Formula; Case; Method; Remark; Result
NH2NH adsorbed on Ru(0001) precovered with 1.3 dmbd per nm²; 1.59 nm² cell, dmbd: 2,3-dimethylbutadiene; optB88-vdW//rev-vdW-DF2; the same calculation in rev-vdW-DF2 missed its lab check on clean surfaces; ΔE_form (ref. NH3(g) and H2(g)) 0.38 eV
Al adatom on fcc Al(100); bulk-truncated surface; DFT (r2SCAN); not checked against measurements; formation energy with respect to the bulk 0.48 eV
interstitial O in amorphous InGaZnO4 (cooled at 270 K/ps); at a site where it rests at charge 0 as a peroxide ion, with O bonded to Zn at 2.00 Å, In at 2.09 Å, and O bonded to In at 2.12 Å, Zn at 2.27 Å, Zn at 2.32 Å, Fermi level at the conduction band minimum, against ½O2; DD-PBE0; "a learned potential made the glass; not checked against measurements, and a related check on crystals missed; one site in one model"; defect formation energy, q = 0 0.79 eV
CCHCH(O)CCC adsorbed on Mo(110); -; r²SCAN+rVV10//rev-vdW-DF2; the same calculation in rev-vdW-DF2 missed its lab check; formation energy E_f with respect to gaseous CH4, H2O and H2 6.12 eV
C2_ads on copper (111); -; optB88-vdW//rev-vdW-DF2; the same calculation in rev-vdW-DF2 missed its lab check; ΔE_form (ref. CH4(g) and H2(g)) 4.63 eV
surface-bound Ru(CH2C(CH)CH2) on RuAl (100), Al-terminated; -; optB88-vdW//rev-vdW-DF2; the same calculation in rev-vdW-DF2 missed its lab check; formation energy w.r.t. Ru(s) + CH4(g) + H2(g) 4.72 eV
CH3CH(CH2)OH adsorbed on Ir(111); -; rev-vdW-DF2; this method missed its lab check; formation energy E_f with respect to gaseous CH4, H2O and H2 1.56 eV
cyclo-C(CF3)CHC(CF3)OSiHO_ads at the Rh(111) surface; -; optB88-vdW//rev-vdW-DF2; the same calculation in rev-vdW-DF2 missed its lab check; formation energy referenced to gas-phase HF, CH4, H2O, SiH4 and H2 5.49 eV
Ru(PF3)4 adsorbed on Ru/Si-terminated CsCl-type RuSi(110); -; rev-vdW-DF2; this method missed its lab check; energy of formation from Ru(s), HF(g), PH3(g) and H2(g) -8.91 eV
substitutional N on the O site in amorphous Ga-Zn-O (Ga:Zn = 2:1); on a threefold O site with Ga (1.82, 1.84 Å) and Zn (1.95 Å) neighbors in the defect-free host, Fermi energy at the conduction band edge, with respect to ½N2 and ½O2; hybrid DFT (HSE06); "a learned potential made the glass; not checked against measurements, and a related check on crystals missed; one site in one model"; "defect formation energy, q = +1 6.10 eV; defect formation energy, q = -1 3.55 eV"
CHC adsorbed on the Si-terminated C54 TiSi2(111) surface; -; r²SCAN+rVV10//rev-vdW-DF2; the same calculation in rev-vdW-DF2 missed its lab check; ΔE_form (ref. CH4(g) and H2(g)) 3.32 eV
H_O (one H on an O site) in amorphous In-Ga-Zn oxide with In:Ga:Zn = 3:2:1; averaged over sites, EF = CBM, ½O2 and ½H2 references; DFT (r2SCAN); "a learned potential made the glass; not checked against measurements; some of its traps are shallow in r2SCAN, and may ionise in a larger cell"; defect formation energy, q = -1 4.91 eV
Sc(CH3)Cp2 adsorbed on Al/Sc-terminated Al3Sc(111); -; RPBE//rev-vdW-DF2; "the same calculation in rev-vdW-DF2 missed its lab check; some starts fell apart, so it may be short-lived"; formation energy w.r.t. Sc(s) + CH4(g) + H2(g) 11.83 eV
vacant O site near the boundary between non-crystalline ZrO2 and non-crystalline Al2O3; depth 3.1 Å in a-ZrO2 from interface 2, site with 2 Zr bonds, Fermi level at the a-ZrO2 valence-band maximum, referenced to O2 molecules; hybrid DFT (HSE06); "one site in one model; not converged with the cell's size; not checked against measurements"; formation energy (q = 0) 6.64 eV
CH2CHCH2* on Co/Si-terminated CoSi(100) with Si* preadsorbed at 12.8 nm⁻²; surface cell area 1.17 nm²; RPBE//rev-vdW-DF2; "the same calculation in rev-vdW-DF2 missed its lab check on clean surfaces; the surface itself rearranges"; "ΔE_form (ref. CH4(g) and H2(g)) 3.01 eV; coverage-induced change in adsorption energy from the clean surface (positive if weaker) 0.12 eV"